gaseous Ta(OMe)3, name: trimethoxotantalum / ωB97M-V//ωB97X-D3(BJ) / weight of Ta-centered 5d orbitals in the vertical-ionization hole orbital: 58 % / weight of Ta-centered 6s orbitals in the vertical-ionization hole orbital: 40 % / root-mean-square radius of the orbital emptied on vertical ionisation: 1.7 angstrom
the reaction CH3C(CH2)(CH3)NH2* → CH3C(CH)(CH3)NH2* + H* on Cu(111) / harmonic transition-state theory on RPBE//rev-vdW-DF2 / 200 °C forward rate constant, log10(k/s⁻¹): 0.4 / 300 °C forward rate constant, log10(k/s⁻¹): 2.6 / 400 °C forward rate constant, log10(k/s⁻¹): 4.1 / log₁₀(k_−1/s⁻¹), reverse step, per site with θ = 1 for each reacting adsorbate, T = 300 °C: 8.4
the gas-phase dissociation ICN⁺ → CN + I⁺, parent molecule: cyanogen iodide / ωB97M-V//ωB97X-D3(BJ) (remark: not checked against measurements) / 0 K dissociation energy: 3.06 eV
aqueous [Cu(C6H4NO2)(H2O)4]⁺, octahedral, doublet, ligand bound by 1 carboxyl O and 1 ring N; ligand, in any protonation state: picolinate / ωB97M-V/SMD//B3LYP-D4 with no outer waters / energy of the highest occupied molecular orbital: -10.132 eV / orbital energy of the possibly diffuse LUMO: -0.564 eV / solvation energy from a continuum solvent model: -385.8 kJ/mol / electric dipole moment μ (centre-of-mass origin): 20.86 D
a-Ta2O5 with an OH site density of 4.7 sites/nm², reaction Ru(tmm)(CO)3 → Ru(tmm)(CO)2* + CO (Ru(tmm)(CO)3 = tricarbonyl(trimethylenemethane)ruthenium) at a full inhibitor layer of trimethoxy(propyl)silane (bound by Si(nPr)(OMe)3 + H* → SiC5H13O2* + CH4O; 1.6 per nm²), 1.27 nm² supercell, gas pressure 10 Pa / transition-state theory on r2SCAN+rVV10 (remark: not checked against measurements; an unconfirmed saddle; one patch of a glass that a learned potential made; the slab has a lower form; with estimated vibrations) / activation energy for reaction out of the adsorbed state from the Arrhenius equation at 250 °C: 1.68 eV / log10 of the prefactor of the reaction from the adsorbed state in s⁻¹ at 250 °C: 12.8 / log10(k/s⁻¹) from the adsorbed state at 250 °C: -3.4 / log kb (base 10, backward reaction, s⁻¹) at 250 °C: 7.7 / log10 of the reaction probability at 250 °C: -15.3
Ru(0001)-(2×2) with 0.25 ML of O in hcp sites, Cl atom (bonded to 3 Ru of the surface) of reacted SiH2Cl2 (split into ClHSi (on O and Ru), H (on Ru) and Cl (on Ru)), at a coverage of 0.99/nm² / r2SCAN on r2SCAN+rVV10 geometries (remark: other products may be lower) / Bader atomic charge q(Cl) in the electronic ground state: -0.42 e / atoms-in-molecules (AIM) charge on Cl with the core vacancy present and its charge counted: 0.00 e / gain in QTAIM electron population of the adsorbate due to the core hole (exaggerates the charge transfer): 0.62
adsorbed CH3 on the (321) surface of molybdenum, cell cross-section 1.11 nm^2 / optB88-vdW//rev-vdW-DF2 (remark: the surface itself rearranges) / average E_ads at 12.6 adsorbates/nm², negative for exothermic adsorption: -1.80 eV / average E_ads at 13.5 adsorbates/nm², negative for exothermic adsorption: -1.68 eV
amorphous indium zinc oxide with an atomic In:Zn ratio of 1:5, Zn atom (bonded to 4 O; 2.90 Å from the defect) at an O vacancy holding one H (charge +1; as H on metal; the missing O was bonded to 4 Zn; nearest metals Zn at 1.8 Å, Zn at 1.8 Å, Zn at 2.4 Å, Zn at 2.9 Å and Zn at 3.1 Å) / DFT (r2SCAN) (remark: such values missed their lab check; a learned potential made the glass) / ⁶⁷Zn quadrupole coupling C_Q (eQV_zz/h): 16.0 MHz / asymmetry parameter η of the electric field gradient tensor: 0.69
zinc-blende BP, substitutional Y on the B site (Y_B), neutral charge state, relaxed off-site Y configuration / DFT (r2SCAN) / Y off-site displacement Δr: 0.85 angstrom
w-Al0.75Sc0.25N with 8.33% P on the anion sublattice, σ = 0, monodomain, single SQS configuration, Al36Sc12P4N44 / DFT (r2SCAN) (remark: not checked against measurements) / e33: 2.12 C/m2 / e31: -0.59 C/m2 / e15: -0.20 C/m2 / piezoelectric stress constant e31,f of a clamped thin film: -1.51 C/m2
a single Pd adatom on monolayer h-BN, unreacted with the surface / r2SCAN+rVV10 (remark: this method missed its lab check) / −E_ads, relative to the free atom (positive for stable adsorption): 1.29 eV
a-Si3N4 with 4.3 NH2/nm² and 4.3 NH/nm², reaction N-H* + HfCpCl3 → N-Hf(C5H5)Cl2* + HCl (HfCpCl3 = trichloro(cyclopentadienyl)hafnium), simulation cell cross-section 1.16 nm² / optB88-vdW//r2SCAN+rVV10 (remark: not checked against measurements; its edge-sharing tetrahedra may be unusually reactive; one patch of a glass that a learned potential made; the slab has a lower form) / energy of the separated products relative to the separated reactants: -0.29 eV